Computed values

AlInCaS4 (Cmcm, no. 63)
functional: hybrid DFT (HSE06)
calculated band gap E_g: 2.55 eV

Al4NbZr (P6/mmm, no. 191)
functional: hybrid DFT (HSE06)
calculated band gap E_g: 0.00 eV

Sn (C2/m, no. 12)
functional: DFT (r2SCAN)
calculated band gap E_g: 0.00 eV
experimental value: Sn (α (gray tin), Fd-3m): band gap 0.0 eV (zero-gap)

ScHfZr3 (Cm)
functional: hybrid DFT (HSE06)
calculated band gap E_g: 0.00 eV

HRhSe2 (Pmn21), on the lattice of HRhS2
functional: HSE06+D3(BJ)
calculated band gap E_g: 0.41 eV

Cd4RbP2As (R-3m, no. 166), under biaxial strain of +0.5% in the (0001) plane
functional: hybrid DFT (HSE06)
calculated band gap E_g: 0.53 eV

KNaMg2Ge4O10F2 (C2/m), on the lattice of KNaMg2Si4O10F2
functional: B3LYP
calculated band gap E_g: 5.81 eV

SnCuSeS2 (C2/m, no. 12)
functional: hybrid DFT (HSE06)
calculated band gap E_g: 0.00 eV